{"formula": "A15 Ta3Sn", "case": "cobalt incorporated on the tin sublattice, dopant: Co, 6.25%", "xc": "HSE06", "DOS near E_F (about ±0.4 eV) [states/eV per atom]": 0.747}